r²SCAN+rVV10 gives the band of the Si-O stretch of OH bonded to Al and Si (one mode per cell) at the reacting site after the step Al-O-H* + HfCl4 → Al-O-HfCl3* + HCl (earlier: AlMe3 monomer binds at O-H and loses Me as CH4, then H2O replaces the grafted group's Me with OH, releasing CH4 (twice)) on low-cristobalite SiO₂(101) (single-silanol coverage: 4.9 nm⁻²) (A_cell = 1.6 nm²) (remark: the product may have lower forms) an average length of the stretching bonds of 1.677 Å and a Cartesian interatomic force constant along the bond of 18.3 eV/Å².